First-principles data

- amorphous oxide with a metal composition of In:Ga:Zn = 3:1:1, without defects: r2SCAN with semicore states (remark: such values missed their lab check; a learned potential made the glass) mean size of the quadrupole coupling C_Q of ⁶⁷Zn, highest of 8 quenched samples 26.1 MHz, 1σ sample-to-sample spread in the mean absolute ⁶⁷Zn quadrupolar coupling constant C_Q across 8 quenched samples 2.2 MHz, mean size of the quadrupole coupling C_Q of ⁷¹Ga, mean over 8 quenched samples 18.4 MHz, mean size of the quadrupole coupling C_Q of ⁷¹Ga, lowest of 8 quenched samples 16.8 MHz, gallium-71 mean absolute C_Q (max of 8 quenched samples) 21.7 MHz, 1σ quench-to-quench scatter of the mean absolute C_Q of ⁷¹Ga (8 quenched samples) 1.7 MHz